DFT-r2SCAN predicts that tetragonal Ge1 Hg1 K2 Te4 (211) [#121] has a specific surface energy of 0.2 J m-2.